First-principles data

Formula  Case  Theory  Remark  Result
amorphous WO3, OH coverage 4.1 nm⁻² (native WOx model)  reaction MoCl5 → MoCl4* + Cl* at a full inhibitor layer of butanethiol (bound by BuSH + OH* → C4H9S* + H2O; 4.1 per nm²), less one molecule per cell,, surface cell area 1.46 nm²  HSE06-D3(BJ)//r2SCAN+rVV10  not checked against measurements; from a constrained structure, not a true saddle; one patch of a glass that a learned potential made  TS energy relative to separated reactants -0.12 eV; activation energy from the adsorbed state 1.41 eV; ΔE‡ shift of the TS level by the inhibitor (inhibited − uninhibited, best site on each) 0.82 eV
a-Al2O3 (7.2 OH/nm²)  reaction [C5H7O2]* + Mo(NtBu)2(NMe2)2 → NMe2* + [C5H7O2]Mo(NtBu)2(NMe2) (Mo(NtBu)2(NMe2)2 = bis(tert-butylimido)bis(dimethylamido)molybdenum) at a full inhibitor layer of acetylacetone (enol) (bound by Hacac + OH* → C5H7O2* + H2O; 3.6 per nm²), surface cell area 1.11 nm²  HSE06-D3(BJ)//r2SCAN+rVV10  not checked against measurements; a lower path may exist; from a constrained structure, not a true saddle; one patch of a glass that a learned potential made; the slab has a lower form  TS energy relative to separated reactants 5.72 eV